Simulation summary

According to r2SCAN meta-GGA, Nb7VSi8O32 in Cm has a shear modulus of 96 GPa and a Young's modulus of 250 GPa.
At the r2SCAN meta-GGA level, Sm3AuO6 (samarium gold oxide) in P-1 shows a shear modulus of 60 GPa and a Young's modulus of 157 GPa.
According to r²SCAN+rVV10, N3SeS4Cl5 in P2_1/c has a shear modulus of 6 GPa and a Young's modulus of 17 GPa.
At the r2SCAN meta-GGA level, YAl2Si2 (yttrium aluminum silicide) in P-3m1 shows a shear modulus of 46 GPa and a Young's modulus of 117 GPa.
At the r2SCAN meta-GGA level, Ba2La3Si7 (barium lanthanum silicide) in P-62m shows a shear modulus of 32 GPa and a Young's modulus of 81 GPa.
According to r2SCAN meta-GGA, Cd2GeP4 in Pnma has a shear modulus of 28 GPa and a Young's modulus of 74 GPa.
At the r²SCAN+rVV10 level, La5BiAs4 (lanthanum bismuth arsenide) in R-3m shows a shear modulus of 40 GPa and a Young's modulus of 100 GPa.
According to DFT (PBEsol), CuCdVO4 (copper cadmium vanadium oxide) in Cmcm has a shear modulus of 33 GPa and a Young's modulus of 90 GPa.
According to r2SCAN meta-GGA, intermetallic V2Mn3Ga in Cmmm has a shear modulus of 77 GPa and a Young's modulus of 181 GPa.
According to r2SCAN meta-GGA, intermetallic Cu7Ga5 in P-1 has a shear modulus of 53 GPa and a Young's modulus of 140 GPa.
According to r²SCAN+rVV10, La2Pt4ZnSi3 (lanthanum platinum zinc silicide) in P-4m2 has a shear modulus of 40 GPa and a Young's modulus of 110 GPa.
At the r2SCAN meta-GGA level, Sr3Zn4Ge4 (strontium zinc germanide) in Immm shows a shear modulus of 42 GPa and a Young's modulus of 101 GPa.
At the r2SCAN meta-GGA level, Sr3AlO (strontium aluminum oxide) in P4/mmm shows a shear modulus of 29 GPa and a Young's modulus of 71 GPa.
At the r2SCAN meta-GGA level, intermetallic Sr2RhCu in R3m shows a shear modulus of 12 GPa and a Young's modulus of 30 GPa.
According to r2SCAN meta-GGA, intermetallic Sc2NiAl8 in P4/mmm has a shear modulus of 78 GPa and a Young's modulus of 186 GPa.
At the r2SCAN meta-GGA level, Cu6SnO8 in Fm-3m shows a shear modulus of 41 GPa and a Young's modulus of 114 GPa.
According to r²SCAN+rVV10, Hg7Cd24AuTe32 (mercury cadmium gold telluride) in P-42m has a shear modulus of 11 GPa and a Young's modulus of 30 GPa.
At the r2SCAN meta-GGA level, GaAl7N8 (gallium aluminum nitride) in Cm shows a shear modulus of 130 GPa and a Young's modulus of 323 GPa.
According to r2SCAN meta-GGA, intermetallic La2Ru in Pnma has a shear modulus of 18 GPa and a Young's modulus of 47 GPa.
According to r2SCAN meta-GGA, CaSnTeO6 in P312 has a shear modulus of 55 GPa and a Young's modulus of 141 GPa.
At the r2SCAN meta-GGA level, intermetallic Sc3MgIn4 in P4/mmm shows a shear modulus of 42 GPa and a Young's modulus of 104 GPa.
According to r2SCAN meta-GGA, Fe3NiSi (iron nickel silicide) in C2/m has a shear modulus of 78 GPa and a Young's modulus of 207 GPa.
At the r2SCAN meta-GGA level, Ni7O8 (nickel oxide) in Fm-3m shows a shear modulus of 95 GPa and a Young's modulus of 244 GPa.
At the DFT (PBEsol) level, Lu7Ni2Te2 (lutetium nickel telluride) in Imm2 shows a shear modulus of 37 GPa and a Young's modulus of 94 GPa.